Simulation summary

In$_{2}$ZnGeN$_{4}$ in Pmn2$_{1}$, species: N2, start: crystal | r2SCAN (remark: the crystal is unstable) | energy cost of N$_{2}$ loss: 0.23 eV per molecule